Calculated properties

According to ωB97X-D3(BJ), gaseous LiH (name: lithium hydride) has a R_Li–H of 1.595 angstrom.